At the LDA level, a neutral Pt vacancy in Nb2PtGa3 (P63/mmc) (36-atom cell) shows a DOS within ~0.4 eV of E_F of 0.427 states/eV per atom.
At the LDA level, monoclinic CaYAgS3 (P21/m) (remark: doubtful: it includes the strain energy of another functional's geometry) shows a ΔE_f of -1.69 eV/atom.
According to PET-MAD-S 1.6 (machine-learned potential), a neutral Mg vacancy in MgRh2Si (Fm-3m) (32-atom cell, from the pure elements) has an E_form of 0.99 eV.
At the r²SCAN level, the (11-20) facet of rhombohedral ordered In0.4Ga0.6P0.2Sb0.8 (R3m) (6.5 Å film) shows an average nearest-neighbor distance ⟨d_NN⟩ of 2.616 Å, an extent of the slab's atomic coordinates along the surface normal of 5.281 Å and a shortest interatomic contact of 2.321 Å.
At the LDA level, Ag2Al6As3PTe4 (Fmm2) (remark: doubtful: the result may owe much to the strain of another method's geometry) shows a calculated energy band gap of 0.71 eV.
At the PBEsol level, Zr substituting for Ti (site 1 of 2) in Ti2AlC (R3m) (1 in 14) shows a substitutional energy of 0.42 eV.
At the HSE06 level, the (11-20) surface of TiHf2NbC4 (R3m) (8.0 Å film) shows a calculated energy band gap of 0.00 eV.
At the r²SCAN level, the (001) facet of tetragonal Mg2Y (I41/amd) (20.6 Å film) shows a DOS within ~0.2 eV of E_F of 0.974 states/eV per atom.
At the evGW0@PBEsol level, CdGeN2 (Pna21) shows a calculated energy band gap of 1.97 eV.
At the HISS level, a sheet of ZrS2 (R-3m) (2 layers) shows a conduction-band effective mass of 0.48 m_e.
According to MACE-MPA-0 (machine-learned potential), a neutral Mo vacancy (next to 3 S and 3 Se) in TaMoS3Se (P3m1) (36-atom cell, from the pure elements) (remark: doubtful: it includes the strain energy of another functional's geometry) has an E_form of 4.32 eV.
According to r²SCAN+D3(BJ), a nanosheet of 2H-tin(IV) sulfide (P-3m1) (5 layers) has a hole effective mass (harmonic mean over directions) of 2.679 m_e.
At the SG4 level, the (10-10) facet of hexagonal La3Rh2AgIn3 (P-62m) (19.6 Å film) (remark: doubtful: it includes the strain energy of another functional's geometry) shows a surface energy of 1.14 J/m^2.
At the evGW0@r²SCAN level, an Au dopant on an Ag site (Au(Ag)) in monoclinic Ag2HgSnS2Se2 (C2) (12.5% Au) shows a calculated maximum bandgap in the neighbourhood of the Fermi energy of 0.625 eV and a calculated ε(lowest unoccupied) − ε(highest occupied) of 0.625 eV.
According to MACE-MPA-0 (machine-learned potential), monoclinic ordered TaPtSi0.25Ge0.75 (Cm) has a polycrystalline transverse sound velocity of 1.856 km s⁻¹ and an elastic Debye temperature θ_D of 244.1 K.
According to PBEsol+DMFT, Co substituting for Fe (next to 4 Fe and 8 Ni) in MnFe6PtNi2 (P4mm) (16.7% Co) has a largest long-lived d-shell local moment in the paramagnetic state of 3.215 μ_B and a max. d-shell μ_inst of 3.480 μ_B.